[hybrid DFT (HSE06)] SrAs2O6 [P-31m]: net magnetization = 0.00 μB/atom
[DFT (r2SCAN)] MgTiRh2 [Fm-3m]: net magnetization = 0.00 μB/atom
[DFT (r2SCAN)] USi2B2 [I4/mmm]: net magnetization = 0.56 μB/atom
[DFT (r2SCAN)] Ba(N3)2 [Fddd]: net magnetization = 0.00 μB/atom
[DFT (r2SCAN)] CsCuThSe3 [Cmcm]: net magnetization = 0.00 μB/atom
[DFT (r2SCAN)] monoclinic Ag2Al4Te7 [C2, monoclinic]: net magnetization = 0.00 μB/atom
[DFT (r2SCAN)] tetragonal La2Bi [I4/mmm, tetragonal]: net magnetization = 0.34 μB/atom
[DFT (r2SCAN)] cubic Mg3Ni2Si [Fd-3m, cubic]: net magnetization = 0.00 μB/atom